Simulation summary

PBEsol run on MgV2O5 in Cmcm finished: mean atomic volume = 12.6 Å3/atom
r2SCAN run on β-Mn-type Mo₃Al₂C finished: mean atomic volume = 13.4 Å3/atom